First-principles data

Task: estimate the HSE06 result for Hf-site Cu (Cu_Hf) in monoclinic hafnia (charge -2, spin 1/2, about C1 symmetry, nucleus: O with 1 Cu at 1.93 Å and 2 Hf at 2.01 to 2.08 Å, 1.93 Å from the atom with the most spin).
Answer: p-orbital spin population in the atom's PAW sphere 0.055 electrons

Q: What does HSE06 give for the O-Hf pair (O_i–Hf_Si) in alpha-quartz silica (charge -1, spin 1/2, about C1 symmetry, nucleus: O with 2 Si at 1.59 to 1.61 Å, 2.61 Å from the atom with the most spin)?
A: The p-orbital spin population in the atom's PAW sphere is 0.012 electrons.